Computed values

Task: estimate the MGGAC result for TlPbGaCl6 [No. 143].
Answer: hole conductivity effective mass (directional harmonic mean) 2.714 m_e

Q: What does PBEsol give for LaBiO2Se [No. 107]?
A: The hole conductivity effective mass (directional harmonic mean) is 1.058 m_e, the shear modulus (VRH average) is 27.94 GPa, the Young's modulus E in the Hill approximation is 74.78 GPa, the elastic constant C11 is 165.8 GPa and the elastic constant C12 is 56.38 GPa.

Q: What does LDA give for KLi2Sb [No. 160]?
A: The hole conductivity effective mass (directional harmonic mean) is 0.398 m_e.

Q: What does HISS give for RbSnInBr2Cl4 [No. 5] (remark: doubtful)?
A: The hole conductivity effective mass (directional harmonic mean) is 3.469 m_e.

Q: What does LDA give for Na2BiH [No. 107]?
A: The hole conductivity effective mass (directional harmonic mean) is 0.144 m_e.

Task: estimate the r2SCAN result for FrK3F4 [Cmmm] (remark: doubtful).
Answer: hole conductivity effective mass (directional harmonic mean) 2.668 m_e

Q: What does r2SCAN+D3(BJ) give for LuSc3C2Cl4 [No. 6] (remark: doubtful)?
A: The hole conductivity effective mass (directional harmonic mean) is 0.986 m_e.

Task: estimate the WC result for KAlS2 [No. 166].
Answer: hole conductivity effective mass (directional harmonic mean) 0.756 m_e, shear modulus (VRH average) 35.44 GPa, Young's modulus E in the Hill approximation 88.24 GPa, elastic constant C11 111.3 GPa and elastic constant C12 38.20 GPa